Q: What does DFT (PBE) give for the (110) facet of pyrite-type RuO2 (film 6.8 angstroms in thickness)?
A: The average DOS within approximately ±0.2 eV of the Fermi level is 0.599 states/eV per atom.